{"formula": "bare Ru(0001) versus methylated amorphous SiO2 (a model of SiOCH), with 2.8 Si-CH3 and 1.4 OH per nm²", "case": "initial uptake of bis(ethylcyclopentadienyl)ruthenium after the inhibitor 2,2,6,6-tetramethyl-3,5-heptanedione (enol) (100 Pa; a layer with a one-molecule gap in each cell wherever it stays), precursor at 10 Pa", "xc": "transition-state theory on optB88-vdW//r2SCAN+rVV10 (no better than guessing on published processes)", "remark": "r2SCAN+rVV10 missed its lab check on sticking probabilities; first steps on ideal surfaces, not a film's selectivity; one patch of a glass that a learned potential made; the slab may have a lower form; this approach missed its lab check on selectivity; uptake on Ru(0001) is rough; uptake on SiOCH may be too high", "orders of magnitude by which uptake on Ru(0001) is faster than on SiOCH at 250 °C": 14.6, "orders of magnitude by which uptake on Ru(0001) is faster than on SiOCH at 350 °C": 11.8}